r2SCAN gives an O atom (bonded to 1 Ga and 3 Zn; 2.82 Å from the defect) at an O vacancy (charge 0; the missing O was bonded to 1 In, 1 Ga and 2 Zn; nearest metals Ga at 1.4 Å, Zn at 1.4 Å, In at 2.5 Å, Zn at 2.7 Å and Zn at 3.4 Å) in a-In–Ga–Zn–O with cation ratio In:Ga:Zn = 1:3:2 (remark: not checked against measurements; a learned potential made the glass; with the core hole its sign may differ) an initial-state O 1s core-level binding energy shift relative to the O average in the defect-free film of 0.33 eV and a change in the atom's initial-state O 1s binding energy on introducing the defect of -0.01 eV.
RPBE ΔSCF on r2SCAN+rVV10 geometries predicts that a C atom (bonded to 2 H, N and C) of intact adsorbed BuNH2 on H-covered Ru(0001) (θ = 1 ML, fcc sites) (adsorbate coverage of 0.99 per nm²) (remark: not checked against measurements; the hole is probably overscreened in this small cell) has a core-level C 1s binding-energy shift (relative to C bonded to 2 H, N and C in gaseous BuNH2, after adding the adsorbate-free surface's work function) of -0.49 eV.
optB88-vdW//rev-vdW-DF2 predicts that the reaction Ir(acac)* + O* → Ir(CH3C(O)CC(CH3)O)* + OH* on Ir(211) (acac: acetylacetonate) (remark: this method puts whole depositions too far uphill) has an energy change of the surface reaction, each species adsorbed on its own of 0.05 eV.
transition-state theory on rev-vdW-DF2//r2SCAN+rVV10 predicts that the reaction C4H7O2* + H* → nPrCOOH at a full inhibitor layer of butanoic acid (bound by nPrCOOH + OH* → C4H7O2* + H2O; 4.5 per nm²) on amorphous Al2O3 with 7.2 OH per nm² (1.11 nm² cell) (remark: r2SCAN+rVV10 missed its lab check on layers' densities and losses; one patch of a glass that a learned potential made; other bonds change too; the slab has a lower form) has an Arrhenius activation energy of the gaseous product's desorption step, 250 °C of 1.29 eV and a log10(k_des/s⁻¹) of the gaseous product at 250 °C of 6.5.
rev-vdW-DF2 predicts that inward diffusion of H at the Ru/Si-terminated CsCl-type RuSi(110) surface (H coverage 1.4 × 10¹⁴ cm⁻², on-surface → subsurface (to 2.15 Å depth), lowest-energy site for each) (remark: not checked against measurements) has an effective barrier for the overall process, ZPE not included of 1.17 eV, a change in the energy barrier on including zero-point energy of -0.08 eV and a pre-exponential factor k0 of the rate coefficient at 300 °C of 7.6e+12 s⁻¹.
LDA gives wurtzite AlN with Li on 8.33% of the cation sites and Ta on 8.33% of the cation sites (stress-free, one quasi-random Al40Li4Ta4N48 cell, single domain) (remark: the same calculation in r2SCAN+rVV10 missed its lab check) a piezoelectric strain coefficient d33 of 18.0 pm/V, a piezoelectric strain coefficient d31 of -6.0 pm/V, a piezoelectric strain coefficient d15 of -2.9 pm/V and a piezoelectric strain coefficient d33,f of a laterally clamped film, along c of 11.66 pm/V.
optB88-vdW//r2SCAN+rVV10 gives the reaction [C7H17NO2Si]H* + MoO2Cl2 → [C7H17NO2Si]MoO2Cl* + HCl at a full inhibitor layer of (3-aminopropyl)triethoxysilane (bound by APTES + H* → SiC7H18NO2* + C2H6O; 1.4 per nm²), less one molecule per cell, on a-SiO₂ (4.1 OH/nm²) (in-plane cell area 1.45 nm²) (remark: not checked against measurements; one patch of a glass that a learned potential made; the slab has a lower form) a transition-state energy relative to the separated reactants of 0.04 eV, an activation barrier relative to the adsorbed state of 1.26 eV, a ΔEr for forming the adsorbed products from the non-interacting reactants of -0.11 eV and an overall reaction energy, separated reactants to separated products of 0.24 eV.
harmonic transition-state theory on r2SCAN+rVV10//rev-vdW-DF2 predicts that the reaction CH2C* → CH2* + C* on Al-terminated Al3Ti(110) (remark: the same calculation in rev-vdW-DF2 missed its lab check on barriers; the saddle has no imaginary mode on a rigid slab) has a log10 k_fwd (s⁻¹) at 200 °C of -2.1, a log10 k_fwd (s⁻¹) at 300 °C of 0.5, a log10 k_fwd (s⁻¹) at 400 °C of 2.4 and a log10 of the reverse rate constant in s⁻¹ at 300 °C, per site at unit coverages of 5.2.